Computed values

SiO$_{2}$ on (1-100) 4H-SiC, Si atom (bonded to 4 C at 1.79 to 1.94 Å; 1.8 Å from the defect's centre; 1.1 Å into the 4H-SiC from the interface) at a C dangling bond (backed by three Si) (charge -1; 1.2 Å into the 4H-SiC from the interface) in a stack by r²SCAN ΔSCF on HSE06 geometries (remark: atoms' shifts narrowly missed their lab check; one small model of the interface; the frozen core made Si's shifts 12% too large in test molecules) → Si 2p XPS peak shift toward higher binding energy relative to the mean line inside defect-free 4H-SiC -0.86 eV
HfO$_{2}$/SiO$_{2}$ bilayer on (110) silicon, Si atom (bonded to 3 Si at 2.37 to 2.39 Å; 3.8 Å from the defect's centre; 0.3 Å into the Si from the Si/SiO2 interface at the channel's lower face) at interstitial H (charge -1; 2.3 Å into the amorphous SiO2 from the SiO2/HfO2 interface nearest the channel's lower face) in a stack by PBEsol ΔSCF on HSE06 geometries (remark: atoms' shifts narrowly missed their lab check; one small model of the interface; a bond of the stack has broken; the frozen core made Si's shifts 12% too large in test molecules) → Si 2p BE shift (zero at the mean line inside defect-free Si) -1.15 eV, Si 2p ΔBE (initial-state part, ref. mean BE inside the Si without the defect) -1.17 eV, screening contribution to the Si 2p binding-energy shift with respect to the average inside the silicon without the defect 0.02 eV